Bi2CoZr6(11-20) (P-62m), without spin polarization by r²SCAN => surface energy 1.36 J/m²
BiIn2Te(10-14) (R-3m) by r2SCAN+rVV10 => work function 4.35 eV
V2NbO7 (Pa-3) by r²SCAN => volume 16.7 Å³ per atom
Cu2Mg (Fd-3m) by r²SCAN => density 5.97 g/cm³, energy above competing phases -56 meV/atom, cohesive energy 3.29 eV/atom, states at Fermi level 0.39 per eV per atom [lab value: density = 5.76 g/cm³ (single crystal, 298 K)]
Ni2Gd2O5 (Cc) by r2SCAN+U => energy of formation -2.54 eV per atom
Ba2NF (R-3m) by r²SCAN => volume 23.4 Å³ per atom
AlTlTe2 (I4/mcm) by r2SCAN+rVV10 => bulk modulus 29 GPa
hexagonal antiperovskite Ba3SbN (P63/mmc) by r2SCAN+rVV10 => density 5.59 g/cm³, energy above competing phases -138 meV/atom, cohesive energy 3.99 eV/atom
NbSe2I2 (C2/m) by r2SCAN's bands fitted to HSE06's (with spin-orbit coupling) => band gap of the bands used, in HSE06 with spin-orbit coupling 1.76 eV
Al2CO (aluminium monoxycarbide) (R-3m) by derived from AMSET without the carriers' screening of phonons (r2SCAN's bands fitted to HSE06's, with spin-orbit coupling), and from the phonons' Boltzmann equation (r2SCAN) => peak figure of merit with electrons at 600 K for the lattice scaled from 300 K 0.0224
SnRb2O2 (P2_12_12_1) by r2SCAN+rVV10 => energy of formation -1.57 eV per atom
Ga2BaSb2O7 (R32), gap: HSE06, wavelength: 589, thickness: 500 by an independent-particle absorption spectrum (r2SCAN, shifted to HSE06's gap) => theoretical height of the onset of absorption above the band gap 0.26 eV, refractive index at 589 nm 1.87, birefringence at 589 nm 0.094